Computed values

HSE run on TaNbNi (space group Fddd) finished: computed band gap Eg = 0.00 eV
HSE run on LaPtGa2Al (space group Imm2), (100) face, 17.0 Å thick layer finished: computed band gap Eg = 0.00 eV
r²SCAN run on Tl2ReCl2Br4 (space group C2/m), (001) face, 11.8 Å thick layer (remark: not the ground state) finished: computed band gap Eg = 1.47 eV
r2SCAN+rVV10 run on LaCu2InO4 (space group P-3m1), (11-20) face, 3.6 Å thick layer finished: computed band gap Eg = 1.53 eV
HISS run on RuPt4Al2 (space group I4mm) finished: computed band gap Eg = 0.00 eV
rMGGAC run on BaMg2FeH8 (space group P-3m1) finished: computed band gap Eg = 2.19 eV
HSE run on Pt3Ga, (101)-oriented film, approx. thickness 9 Å, Ni instead of the outermost Pt finished: computed band gap Eg = 0.00 eV
r2SCAN+D3(BJ) run on BiSbTe2Se, atomically thin sheet finished: computed band gap Eg = 0.88 eV